DFT results

Crystal & Symmetry & Case & experiment & Theory & Remark & Result \\
\hline
TiNbO₄(100) & Cmmm & 9.9 Å film & - & DFT (PBEsol) & - & mean distance to the nearest neighbour 1.917 Å; distance between the film's outermost nuclei 9.118 Å; shortest distance between two atoms 1.817 Å \\
molybdenum mononitride(110) & I4/mmm & 8.0 Å film & MoN (phase not stated): work function 5.33 eV (capacitor top electrode material) & DFT (PBEsol) & - & work function 3.9 eV \\
indium(I) chloride & - & slab cut parallel to the (001) plane, about 9 Å thick, with Li for the outermost In & - & HSE06 hybrid DFT & - & electron affinity 3.1 eV \\
Zn₄TeS₃ & P4̄3m & - & - & DFT (PBE) & - & volume 22 Å³/atom \\
ferroelectric orthorhombic hafnia(100) & - & 10.5 Å film & - & PET-MAD-S 1.6 (machine-learned potential) & - & surface energy 1.5 J/m2 \\
NiO & Fm-3m & - & ordered moment 2 μB (for Ni, bulk) & HSE06 hybrid DFT & not the ground state & largest spin moment on one atom 1.743 μB \\
Co2C & Pnnm & (100) surface, 4.3 Å film & - & WC & doubtful: it includes the strain energy of another functional's geometry & surface energy 2.8 J/m2 \\
NiAsP & Pca2₁ & - & - & DFT (PBEsol) & without LO-TO splitting & highest zone-center phonon 382 cm-1 \\
Al₃Ni & Pm3̄m & - & - & EAM (force field) & - & elastic Debye temperature 555.2 K \\
Au₅CuSn₆(100) & C2/m & 6.6 Å film & - & r2SCAN meta-GGA & - & work function 4.6 eV \\
LaSO(110) & Cmce & 10.7 Å film & - & PBEsol+D3(BJ) & - & ionization potential 3.7 eV \\
Ta5NbN6 & P-62m & - & - & RPBE & doubtful: it includes the strain energy of another functional's geometry & energy of mixing from TaN and NbN in the P-62m structure -8.222 meV/atom \\